We ran HISS on the oxygen-vacancy–fluorine complex near the interface of Al$_2$O$_3$-capped Al$_{0.25}$Ga$_{0.75}$N(0001) (1.1 Å into the amorphous Al2O3 from interface 2, the N face, (000-1), of Al0.25Ga0.75N against Al2O3) (remark: one site in one model; the defect moves or rebonds away from this site; not checked against measurements) and found that its E$_{pass}$ (vs. F$_2$ molecules, E$_F$ at Al$_{0.25}$Ga$_{0.75}$N midgap, exothermic if negative) is -6.35 eV and its passivation reaction energy (negative if exothermic) from HF, releasing 1/2 H$_2$, Fermi level at mid-gap of Al$_{0.25}$Ga$_{0.75}$N is -3.31 eV.
When V_As with 2 F added near the interface of Al$_2$O$_3$ on Ga-terminated GaAs(001) (1.7 Å into the GaAs from interface 1, the upper cation-terminated (001) face of GaAs against Al2O3) is calculated with HISS (remark: one site in one model; the defect moves or rebonds away from this site; includes a wider rearrangement of the stack; a lower state of another sort isn't counted; not checked against measurements), the E$_{pass}$ (vs. F$_2$ molecules, E$_F$ at GaAs midgap, exothermic if negative) is -8.72 eV and the passivation reaction energy (negative if exothermic) from 2 HF, releasing H2 (Fermi level at mid-gap of GaAs) is -2.64 eV.
When an N vacancy with added 2 F near the interface of Si3N4 on the polar faces of Al0.25Ga0.75N (1.4 Å into the Al0.25Ga0.75N from interface 1, the metal face, (0001), of Al0.25Ga0.75N against Si3N4) is calculated with r²SCAN (remark: one site in one model; not checked against measurements), the E$_{pass}$ (vs. F$_2$ molecules, E$_F$ at Al$_{0.25}$Ga$_{0.75}$N midgap, exothermic if negative) is -7.55 eV and the passivation reaction energy (negative if exothermic) from 2 HF, releasing H2 (Fermi level at mid-gap of Al0.25Ga0.75N) is -1.91 eV.
We ran HSE06 on V_O+F near the interface of the Hf$_{0.5}$Zr$_{0.5}$O$_2$/SiO$_2$/Si(001) stack (0.1 Å into the amorphous Hf0.5Zr0.5O2 from interface 2, the first interface of SiO2 with Hf0.5Zr0.5O2) (remark: one site in one model; the defect moves or rebonds away from this site; includes a wider rearrangement of the stack; a lower state of another sort isn't counted; a lower structure may be missing; not checked against measurements) and found that its passivation reaction energy ΔE$_r$ (products minus reactants, F$_2$ molecules as the atom reservoir, E$_F$ at mid-gap of Si) is -4.57 eV and its E(products) − E(reactants) for passivation by HF yielding 1/2 H$_2$, with ε$_F$ at silicon midgap is -1.67 eV.
We ran HSE06 on an N dangling bond plus added F (two Si back-bonds) near the Si$_3$N$_4$/GaN polar-face interfaces (5.4 Å into the amorphous Si3N4 from interface 1, the Ga face, (0001), of GaN against Si3N4) (remark: one site in one model; the site was built around H, so may be tight; a lower structure may be missing; the passivant doesn't stay bonded at the defect; the defect moves or rebonds away from this site; not checked against measurements) and found that its E$_{pass}$ (vs. F$_2$ molecules, E$_F$ at GaN midgap, exothermic if negative) is -2.08 eV and its passivation reaction energy (negative if exothermic) from HF, releasing 1/2 H$_2$, Fermi level at mid-gap of GaN is 0.83 eV.
When the nitrogen-vacancy–fluorine complex near the interface of SiO$_2$-capped GaN(1$\bar{1}$00) (0.5 Å into the GaN from interface 1) is calculated with HISS (remark: one site in one model; the defect moves or rebonds away from this site; includes a wider rearrangement of the stack; not checked against measurements), the E$_{pass}$ (vs. F$_2$ molecules, E$_F$ at GaN midgap, exothermic if negative) is -3.42 eV and the passivation reaction energy (negative if exothermic) from HF, releasing 1/2 H$_2$, Fermi level at mid-gap of GaN is -0.38 eV.
We ran HISS on a Ge dangling bond (backed by two Si and one Ge) with added F near the interface of SiO2 on relaxed Si0.75Ge0.25(001) (0.9 Å into the Si0.75Ge0.25 from interface 1) (remark: one site in one model; the site was built around H, so may be tight; a lower structure may be missing; not checked against measurements) and found that its E$_{pass}$ (vs. F$_2$ molecules, E$_F$ at Si$_{0.75}$Ge$_{0.25}$ midgap, exothermic if negative) is -4.28 eV and its passivation reaction energy (negative if exothermic) from HF, releasing 1/2 H$_2$, Fermi level at mid-gap of Si$_{0.75}$Ge$_{0.25}$ is -1.24 eV.
We ran HISS on C_O with added F near the a-HfO$_2$/a-InGaZnO$_4$ interface (0.9 Å into the amorphous InGaZnO4 from interface 1) (remark: one site in one model; includes a wider rearrangement of the stack; its depth differs with its charge; an unsure charge correction; not checked against measurements) and found that its energy change on passivation, atoms exchanged with F$_2$ molecules, Fermi level at midgap of amorphous InGaZnO$_4$ (negative if exothermic) is -4.27 eV and its defect passivation energy using HF precursor, 1/2 H$_2$ released, mid-gap Fermi level of amorphous InGaZnO$_4$ (negative = energy released) is -1.23 eV.
When a V_O carrying 2 extra F atoms near the Al$_2$O$_3$/GaN(0001) heterointerface (1.1 Å into the amorphous Al2O3 from interface 2, the N face, (000-1), of GaN against Al2O3) is calculated with HISS (remark: one site in one model; the defect moves or rebonds away from this site; not checked against measurements), the E$_{pass}$ (vs. F$_2$ molecules, E$_F$ at GaN midgap, exothermic if negative) is -9.43 eV and the passivation reaction energy (negative if exothermic) from 2 HF, releasing H2 (Fermi level at mid-gap of GaN) is -3.34 eV.
When O vacancy decorated with 2 F atoms near the (001) interface of monoclinic HfO$_2$ on amorphous SiO$_2$ (0.5 Å into the monoclinic HfO2 from interface 2) is calculated with HISS (remark: one site in one model; includes a wider rearrangement of the stack; not checked against measurements), the passivation reaction energy (negative if exothermic) exchanging atoms with F2 molecules (Fermi level at mid-gap of monoclinic HfO2) is -10.30 eV and the passivation reaction energy (negative if exothermic) from 2 HF, releasing H2 (Fermi level at mid-gap of monoclinic HfO2) is -4.22 eV.
We ran r²SCAN on the F-decorated V_O near the interface between the (100) face of orthorhombic Hf$_{0.5}$Zr$_{0.5}$O$_2$ and amorphous SiO$_2$ (1.8 Å into the orthorhombic Hf0.5Zr0.5O2 from interface 2) (remark: one site in one model; not checked against measurements) and found that its passivation reaction energy (negative if exothermic) exchanging atoms with F$_2$ molecules, Fermi level at mid-gap of orthorhombic Hf$_{0.5}$Zr$_{0.5}$O$_2$ is -5.40 eV and its passivation reaction energy (negative if exothermic) from HF, releasing 1/2 H2 (Fermi level at mid-gap of orthorhombic Hf0.5Zr0.5O2) is -2.59 eV.
We ran HISS on a Si dangling bond (backed by two Si and one Ge, a model of the Pb1 centre) with added F near the interface of SiO$_2$ on strained Si$_{0.5}$Ge$_{0.5}$(001), lattice-matched in-plane to Si (1.0 Å into the Si0.5Ge0.5 from interface 1) (remark: one site in one model; the site was built around H, so may be tight; a lower structure may be missing; not checked against measurements) and found that its E$_{pass}$ (vs. F$_2$ molecules, E$_F$ at Si$_{0.5}$Ge$_{0.5}$ midgap, exothermic if negative) is -4.81 eV and its passivation reaction energy (negative if exothermic) from HF, releasing 1/2 H$_2$, Fermi level at mid-gap of Si$_{0.5}$Ge$_{0.5}$ is -1.77 eV.